Computed values

At the HSE06 ΔSCF on r²SCAN geometries level, an O atom (neighbours Ga at 1.88 Å (which has 4 O), Ga at 2.01 Å (5 O), In at 2.13 Å (5 O), In at 2.48 Å (5 O); 3.34 Å from the defect) at an O vacancy holding one H (charge +1; as H on metal; the missing O was bonded to 1 In, 1 Ga and 2 Zn; nearest metals In at 2.0 Å, Zn at 2.1 Å, Zn at 2.3 Å, Ga at 2.5 Å and In at 3.6 Å) in amorphous In-Ga-Zn oxide (In:Ga:Zn = 3:2:1) (remark: not checked against measurements; a learned potential made the glass; includes a lasting rearrangement of the glass; without the cell's charged background, about 0.2 eV higher per unit of positive charge) shows an O 1s chemical shift in binding energy, referenced to the average of all O sites in the defect-free film of 0.94 eV. At the HSE06 ΔSCF on r²SCAN+rVV10 geometries level, an O atom (bonded to C, and to Ta of the surface) of intact adsorbed acetic acid on non-crystalline Ta2O5 carrying 4.7 OH per nm² of surface (coverage 0.79 per nm²) (remark: not checked against measurements; one small patch, and a learned potential made the glass; the surface is metastable, as it has a lower form; at best metastable, as a reacted form is lower) shows an EB(O 1s) − EB(O 1s, O bonded to C in AcOH gas) of -0.77 eV. At the HSE06 ΔSCF on r²SCAN geometries level, F on O's site next to Ge on La's site in hexagonal La2O3 [P-3m1] (charge +2, on the O site with 6 La at 2.73 Å, atom: O with 1 Ge at 1.78 Å and 3 La at 2.59 to 2.87 Å, 1.8 Å from the defect) (remark: such values missed their lab check) shows an O 1s core-level shift relative to the same site in the perfect crystal of 1.45 eV and an O 1s binding energy minus its site-averaged value in the defect-free lattice of 1.58 eV. At the r²SCAN ΔSCF level, an O atom (neighbours Zn at 1.94 Å (which has 4 O), Zn at 1.95 Å (4 O), Zn at 1.97 Å (4 O), Zn at 2.09 Å (4 O); 2.63 Å from the defect) at interstitial H (charge -1; as H on metal; nearest metals Zn at 1.8 Å, Zn at 1.8 Å, Zn at 2.6 Å, Zn at 2.8 Å and Zn at 2.8 Å) in a-Ga-Zn-O (cation ratio Ga:Zn = 1:5) (remark: not checked against measurements; a learned potential made the glass; usually not the lowest form at this charge; without the cell's charged background, about 0.2 eV higher per unit of positive charge) shows an O 1s chemical shift in binding energy, referenced to the average of all O sites in the defect-free film of -0.77 eV. According to PBEsol ΔSCF on r²SCAN geometries, an O atom (bonded to 4 Hf at 2.09 to 2.49 Å; 3.9 Å from the defect's centre; 4.2 Å into the amorphous HfO2 from the electrode's outer plane) at interstitial O (1.2 Å outside the electrode's outer plane) in a stack of Ti3AlC(001)–amorphous HfO2–Ti3AlC(001) junction (remark: atoms' shifts narrowly missed their lab check; one small model of the interface; includes a wider rearrangement of the stack; the stack's own moments are left out; the shift's zero is unsure by a few tenths of an eV) has a shift in the oxygen 1s core-electron binding energy from its mean between 3 and 5.5 Å from the metal in defect-free amorphous HfO2 of 0.13 eV, an initial-state term of ΔEB(O 1s) relative to the mean EB at 3–5.5 Å from the metal in defect-free amorphous HfO2 of 0.13 eV and an O 1s ΔBE, final-state part (ref. mean line 3–5.5 Å from the metal in defect-free a-HfO2) of 0.00 eV. At the LAK ΔSCF on r²SCAN geometries level, a random atom in a-In-Ga-O (cation ratio In:Ga = 2:1) (defect-free) (remark: not checked against measurements; a learned potential made the glass) shows a site-averaged O 1s CLS in 3-fold indium coordination (7 sites, site BE minus mean O BE in the defect-free film) of -0.49 eV, a relative O 1s binding energy (O mean in the defect-free film set to zero), mean across the 18 sites with 3 In + 1 Ga coordination of 0.07 eV, a site-averaged O 1s CLS in 4-fold indium coordination (12 sites, site BE minus mean O BE in the defect-free film) of -0.09 eV and a relative O 1s binding energy (O mean in the defect-free film set to zero), mean across the 6 sites with 1 In + 2 Ga coordination of 0.19 eV. According to PBEsol ΔSCF on HSE06 geometries, an O atom (bonded to 2 Hf at 1.97 Å with an angle of 148°; 1.0 Å from the defect's centre; 2.6 Å into the amorphous HfO2 from the interface) at an O vacancy (charge +2; 2.7 Å into the amorphous HfO2 from the interface) in a stack of HfO2 on Si(001) (remark: atoms' shifts narrowly missed their lab check; one small model of the interface; includes a wider rearrangement of the stack; atoms move off their sites) has an oxygen 1s binding energy minus its average over the interior of the amorphous HfO2 lacking the defect of -0.22 eV, an initial-state term of the O 1s XPS chemical shift, measured from the mean peak position within the amorphous HfO2 layer of the model without the defect of -0.02 eV and a final-state shift ΔEFS(O 1s) vs. the mean line inside a-HfO2 without the defect of -0.20 eV. At the HSE06 ΔSCF on r²SCAN+rVV10 geometries level, an O atom (bonded to H and C, and to In of the surface; donating an H bond to O) of intact adsorbed HCOOH on hydroxylated (111) surface of bixbyite-type In2O3 with a bridging OH coverage of 3.4 nm⁻² (coverage 0.56 per nm²) (remark: not checked against measurements; at best metastable, as a reacted form is lower) shows a XPS chemical shift of O 1s vs. O bonded to H and C in the free HCOOH molecule of -4.30 eV.